First-principles data

crystal & space group & method & density of states within about 0.4 eV of the Fermi level [states/eV per atom] \\
\hline
Sn$_{6}$MgCa & P4/mmm & HISS & 0.376 \\